LAK on r2SCAN geometries predicts that an O atom (bonded to 1 In, 1 Ga and 1 Zn; 3.03 Å from the defect) at an O vacancy holding one H (charge +1; as H on metal; the missing O was bonded to 1 In and 3 Zn; nearest metals Zn at 1.9 Å, Zn at 2.0 Å, In at 2.0 Å, Zn at 2.8 Å and Zn at 3.3 Å) in am-InGaZnO4 (remark: such values missed their lab check; a learned potential made the glass; includes a lasting rearrangement of the glass) has a C_Q (e²qQ/h) of ¹⁷O of 3.87 MHz.